First-principles data

| Formula | Case | expt. | Theory | Theoretical widest gap near the Fermi level [eV] | Theoretical gap between filled and empty levels [eV] |
|---|---|---|---|---|---|
| α-quartz GeO2 | neutral O monovacancy (V_O), supercell of 27 atoms | undoped GeO2 (hexagonal, quartz type, P3121): band gap 6.6 eV | B3LYP | 5.250 | 5.250 |